- K2GeAs2 (Ibam), Sb on Ge's site: r²SCAN+rVV10 with HSE06 band edges number of unpaired electrons in the +1 charge state 0.00, number of unpaired electrons in the 0 charge state 1, number of unpaired electrons in the -1 charge state 0.00
- Sc3Ag4 (I4/mmm), (001) surface, ending in Sc over Ag, Ag, Sc and Ag: r2SCAN specific surface energy 1.38 J/m^2
- Ba3IrO7 (P4/mbm), (001) surface, ending in half a plane of O over Ba2O: r2SCAN work function Φ 4.64 eV
- Ga6Ca5O14 (Cmc2_1, No. 36), Mn_Ga, 8b (0.14, 0.15, 0.74): r²SCAN with HSE06 band edges emission FWHM at room temperature for electron capture in charge state +1 0.81 eV
- Hf7Ca2O16 (R-3, No. 148), H_i: r²SCAN with HSE06 band edges (remark: further charges may be stable) trap level E_t − E_v (1-/1+) 3.40 eV, trap depth E_c − E_t (1-/1+) 2.58 eV
- α-quartz-type gallium orthoarsenate (P3_121, No. 152), As_Ga: r²SCAN with HSE06 band edges (remark: further charges may be stable) trap level E_t − E_v (0/2+) 2.64 eV, trap depth E_c − E_t (0/2+) 2.76 eV
- ScBiTe3 (R3m, No. 160), H_i: r²SCAN+rVV10 with HSE06 band edges trap level E_t − E_v (1-/1+) 0.70 eV, trap depth E_c − E_t (1-/1+) 0.59 eV
- Re3TlSe4Cl2 (P-1, No. 2), v_Se, Wyckoff 2i, at 0.46 0.86 0.9 in direct coordinates: r²SCAN+rVV10 with HSE06 band edges number of unpaired electrons in the +1 charge state 1, number of unpaired electrons in the 0 charge state 0.00